Computed values

compound; space group; case; method; remark; result
PtZn3; I4/mmm, no. 139; -; r²SCAN; -; "r²SCAN fraction of the positive part of CTE(300 K) compensated by modes with γi < 0 0.00 %; mean linear thermal expansion coefficient at 300 K within the full quasi-harmonic approximation (r2SCAN) 17.1 ×10⁻⁶ K⁻¹; absolute difference between the r2SCAN mean linear thermal expansion coefficient at 300 K and 21 × 10⁻⁶/K 5.6 ×10⁻⁶ K⁻¹"
C15 CaNi2; Fd-3m, no. 227; -; r²SCAN; the magnetic order is undecided; net spin moment 0.13 μB/atom
Sc3PtAl3Si2; P-62m, no. 189; -; Eliashberg theory (on r²SCAN's linear response, with PBEsol's spin-orbit correction); -; "γ (r2SCAN, with SOC correction if any) 13.10 mJ/(mol K²); anisotropic Eliashberg Tc (r2SCAN, with any spin-orbit correction) 1.5 K; EPC constant λ (r2SCAN, SOC-corrected where applicable) 0.46; superconducting critical temperature Tc (isotropic Migdal–Eliashberg, r2SCAN, with any spin–orbit coupling correction) 1.1 K; London magnetic penetration depth of the defect-free crystal (r2SCAN plus any SOC correction) 74 nm; clean-limit coherence length (r2SCAN, with any SOC correction) 358 nm"
Tl2Ag2GeTe4; P2/c, no. 13; -; HSE06; -; computed band-gap energy 0.00 eV
Cu2GaBSe4; I-4; -; HSE06; -; volume 19.5 Å3/atom
Pt3TlAs; P4mm; -; r²SCAN; -; net spin moment 0.00 μB/atom
Ba3ZnON2; P4/mmm, no. 123; -; DD-r²SCANH with spin-orbit coupling; -; computed band-gap energy 1.62 eV
RhTh3Te2; C2/m; -; r²SCAN+rVV10; -; "density 9.65 g/cm^3; formation energy with respect to competing phases 0 meV per atom; atomization energy per atom 6.17 eV/atom; DOS(EF) 0.37 per eV per atom"
Co2Ga2Ge; P-3m1, no. 164; -; r²SCAN+rVV10; -; volume 13.2 Å3/atom
La3SnS6; Cmc2_1, no. 36; -; HSE06; -; computed band-gap energy 0.00 eV
KSrN4; I4_1/amd, no. 141; (110) slab; r²SCAN+rVV10; -; surface energy per unit area 0.53 J m-2
ThOs2SiC; Cmcm; -; Ziman's formula (on r²SCAN's electron-phonon coupling, with PBEsol's spin-orbit correction); -; phonon-limited TCR at 300 K (r2SCAN, including any SOC correction) 0.385 % per K
sulvanite-type copper vanadium telluride; P-43m, no. 215; (100) slab; r²SCAN; -; surface energy per unit area 0.43 J m-2
La4CoBi2; I4/mmm, no. 139; -; r²SCAN+rVV10; -; formation energy from the elements -0.78 eV/atom
Ba2IrO3; Immm, no. 71; -; r²SCAN, with independent particles; -; "film k at 193 nm 0.68; film refractive index at 193 nm 2.45; film thickness required to reach an optical density of 3 at 193 nm 151 nm"
Sc4SeS4; C2/m, no. 12; (001) slab; r²SCAN; -; surface energy per unit area 0.63 J m-2